Computed values

Crystal; Space group; Functional; Color coordinate L*; a* coordinate in CIELAB color space; Color parameter b*; Chroma (C*_ab)
Ni9Mn2As; P4/mmm, no. 123; r²SCAN; 83; -2; 3; 3
NiNTe; P2_1/c, no. 14; r2SCAN+rVV10; 65; 3; -4; 5
In2AgNb; P4/mmm, no. 123; r²SCAN; 73; -1; 0.00; 1
PdNiZr4; Cmmm, no. 65; r²SCAN; 81; 2; 3; 4
AlGaBa; Cm, no. 8; r²SCAN; 74; 1; -6; 6
CaRu2As2; I4/mmm; r²SCAN; 74; 0.00; 1; 1
FeMnTa; Imma, no. 74; r²SCAN; 82; -1; 5; 5
BiPd5Mg; P4/mmm, no. 123; r²SCAN; 83; 0.00; 2; 2
Ga2CuRh3Mg3; P-62m, no. 189; r²SCAN; 78; 3; 3; 4
LuNbOs2; P4/mmm; r²SCAN; 80; 0.00; 0.00; 0.00
NbHf2Ge2; P4/mbm, no. 127; r²SCAN; 73; 1; 2; 2
Ga2InAu; R3m, no. 160; r²SCAN; 91; 1; 3; 3
InAg2SrSe4; I-42m, no. 121; r2SCAN+rVV10; 59; -3; -2; 4
ScHfAu4; P4/mmm; r²SCAN; 76; -3; 0.00; 3
YCuZnAl; F-43m; r²SCAN; 81; -2; 5; 6
Zn6NbHf; P4/mmm, no. 123; r²SCAN; 70; 4; -2; 5
CaGe3; I4/mmm, no. 139; r²SCAN; 83; 5; 0.00; 5
Pd5Mg2Sb2; P4/mmm, no. 123; r²SCAN; 82; 2; 3; 4
Bi2O2(BO3); Cmc21; r²SCAN; 42; -6; -2; 6
ZrCaSe3; P6_3/mmc, no. 194; r2SCAN+rVV10; 65; -3; 7; 7
AuAgTe; F-43m, no. 216; r²SCAN; 67; 0.00; -5; 5
Sn3AlCu4La2; P-4m2, no. 115; r²SCAN; 77; -2; 4; 4
Ba2AgZn; Amm2; r²SCAN; 80; 1; 15; 15
ordered La3In0.5Al0.5; P4/mmm, no. 123; r²SCAN; 86; -1; 2; 3